First-principles data

Formula; Case; Method; Remark; log10(r_net / s⁻¹) per site at 150 °C, competing reactions neglected; log10(r_net / s⁻¹) per site at 250 °C, competing reactions neglected; log10(r_net / s⁻¹) per site at 350 °C, competing reactions neglected; log10(r_net / s⁻¹) per site at 450 °C, competing reactions neglected
amorphous SiO2 with 4.1 OH per nm²; reaction O-H* + Ru(PhEt)(Et-chd) → O-Ru(Et-chd)(PhEt·H)* (Ru(PhEt)(Et-chd) = (1-ethyl-1,4-cyclohexadiene)(ethylbenzene)ruthenium), 1.45 nm² cell, gas at 10 Pa; transition-state theory on optB88-vdW//r2SCAN+rVV10; "r2SCAN+rVV10 missed its lab check on sticking probabilities; a lower path may exist; an approximate top, which may be no true saddle; one patch of a glass that a learned potential made; the adsorbed and transition states count from slightly different forms of the surface; the product can fall back, so it assumes a further step that takes 1 s; the slab has a lower form; with estimated vibrations"; -4.0; -4.5; -6.2; -7.5